Computed values

RbCo(SO4)2 [C2/m, #12] by r²SCAN+U => valence-band hole effective mass at an angle of 3° to a 3.9 mₑ, hole effective mass along the b axis 5.0 mₑ, hole effective mass at 3° from the c* axis 44 mₑ
Bi2NiPdO6 [P21/c, #14] by r²SCAN+U => hole effective mass at 12° from the c axis 1.5 mₑ, valence-band hole effective mass at an angle of 12° to the reciprocal axis a* 4.5 mₑ, hole effective mass along the b axis 6.3 mₑ
Ca2MnF6 [P42/mnm] by r²SCAN+U => hole effective mass in the ab plane 4.8 mₑ
Tl3Y2PuTe6 [C2/m, #12] by r²SCAN+rVV10 => hole effective mass at 3° from the c* axis 0.31 mₑ, hole effective mass along the b axis 0.53 mₑ, valence-band hole effective mass at an angle of 3° to a 0.55 mₑ